Simulation summary

r2SCAN predicts that the (11-20) surface of FrNbF6 (R-3) (4.1 Å film) (remark: doubtful: this method may have relaxed the cell to another structure than the given one) has an ionization energy of 9.72 eV. HSE06 gives a (11-20) film of IrRhZn4Si2 (about 8 Å thick, with Co for the outermost Ir) a DOS within ~0.2 eV of E$_F$ of 0.230 states/eV per atom. PBEsol gives a neutral Rh-on-Mo antisite in MgMoRh2 (P4/mmm) (32-atom cell, from the pure elements) an E$_{form}$ of 0.08 eV. SG4 predicts that CN$_2$Nb$_2$Ta (P$\bar{6}$m2) has a DOS within ~0.4 eV of E$_F$ of 0.343 states/eV per atom. HSE06 gives Sb$_{\mathrm{Se}}$ (site 1 of 3) in Be$_2$Se$_3$Zn (Cc) (1/18 substitution) a calculated largest gap near E$_F$ of 2.039 eV, a calculated energy separation between the highest filled and lowest empty states of 0.743 eV, a total spin moment m$_s$ of the cell of 1 μB and a maximum site-projected spin moment of 0.398 μB. HLE16 predicts that F$_6$MoNaTl$_2$ (Fm$\bar{3}$m) has a maximum site-projected spin moment of 2.836 μB. r2SCAN predicts that As$_{\mathrm{Sn}}$ in AuNiSbSn (P3m1) (1/9 substitution) has a length of lattice vector a of 4.126 angstrom, a unit-cell edge length c of 5.363 angstrom, an average nearest-neighbor distance at the 6-coordinate dopant site of 2.692 angstrom and a relative variation of the volume per atom of -0.500 %. PBEsol gives ordered In$_{0.75}$Al$_{0.25}$Sb(100) surface (C2/m) (t$_{film}$ = 14.0 Å) a mean NN distance of 2.908 angstrom, a separation of the film's two opposite outermost atomic planes of 12.02 angstrom and a shortest interatomic contact of 2.734 angstrom. HISS predicts that SmSF (P4/nmm) has a maximum site-projected spin moment of 4.939 μB. PBEsol gives CoCu(11$\bar{2}$0) surface (R$\bar{3}$m) (t$_{film}$ = 5.0 Å) a surface energy per unit area of 2.42 J/m^2. r2SCAN gives SiSnZr$_3$ (Cmmm) a calculated energy band gap of 0.00 eV. r2SCAN gives NiPt$_6$W (P4/mmm) a length of lattice vector a of 3.922 angstrom and a unit-cell edge length c of 7.700 angstrom.